Computed values

* K2NiF4-type Ba2O4Zr, ε_[001] = +2%, uniaxial: WC median of the optical transition energies 7.909 eV
* Ni2In-type CaH2 in P63/mmc, started as Cmcm: PBEsol median of the optical transition energies 5.024 eV, energy relative to the P63/mmc phase 0.00 meV per atom
* CsO8ScSe2 in P-3m1, #164, at the lattice parameters of ScTlSe2O8: PBEsol median of the optical transition energies 9.351 eV
* SeO2 in Pmc21, -0.75% biaxial strain in the (100) plane: rev-vdW-DF2 (remark: doubtful: it relaxed to a cell whose proportions differ from the given one's by over 8%) median of the optical transition energies 6.249 eV, strain energy 0.535 meV per atom, ⟨σ∥⟩ (tension positive) -0.424 GPa
* As4GeS8 in F-43m, #216, 4.5 GPa: HSE06+BSE median of the optical transition energies 4.015 eV
* SrBi2O6 in P-31m, +3% uniaxial strain along [11-20]: r2SCAN median of the optical transition energies 7.392 eV, strain energy 5.148 meV per atom, uniaxial tensile stress (negative in compression) 3.605 GPa
* B2GaIn4P7 in Imm2, #44: PBEsol median of the optical transition energies 3.886 eV
* antifluorite magnesium germanide, ε_[001] = +2%, uniaxial: LDA median of the optical transition energies 2.602 eV
* PbBi2S4 in Cmcm: PBEsol median of the optical transition energies 2.815 eV
* AgBC4N4 (silver tetracyanoborate) in P-43m, #215: r2SCAN median of the optical transition energies 8.196 eV
* BaO7Sc4 in Pmn21, #31, at the lattice parameters of BaGa4O7: PBEsol median of the optical transition energies 7.801 eV
* SrPbHf2O6 in Imm2, +0.75% biaxial strain in the (100) plane: PBEsol median of the optical transition energies 6.719 eV, strain energy 1.433 meV per atom, ⟨σ∥⟩ (tension positive) 2.480 GPa
* SnGaF5 in C2/c: SOGGA median of the optical transition energies 7.478 eV
* Ga2P2Sr in P63/mmc, #194, at the lattice parameters of SrAl2P2: HSE06+BSE median of the optical transition energies 3.667 eV
* YScO3 in Pnma, -1% uniaxial strain along [001]: r2SCAN median of the optical transition energies 8.905 eV, strain energy 0.945 meV per atom, uniaxial tensile stress (negative in compression) -2.263 GPa
* BaS6SnSr4 in C2/m, #12: PBEsol median of the optical transition energies 4.979 eV
* AgCuIn2S4 in I-42m, #121, sheared by +1.12% between the [001] and [110] axes: r2SCAN median of the optical transition energies 4.561 eV, strain energy 0.265 meV per atom, stress in shear 0.328 GPa
* BiSeBr (bismuth selenobromide) in P21/m, #11, at the lattice parameters of BiSeI: MVS median of the optical transition energies 5.100 eV
* SrPbMgH6 in P3m1: r2SCAN median of the optical transition energies 4.794 eV
* AsMgP in C222, #21: PBEsol median of the optical transition energies 3.654 eV
* CdZnSSe in P63mc, on the lattice of MgZnSSe: r2SCAN median of the optical transition energies 6.278 eV
* β-silver aluminate: r2SCAN median of the optical transition energies 8.409 eV
* Al3B3N3SbP2 in P31m: r2SCAN median of the optical transition energies 5.845 eV
* C4HfSi3 in Amm2, #38, Pm site ordering: evGW0@r²SCAN median of the optical transition energies 6.293 eV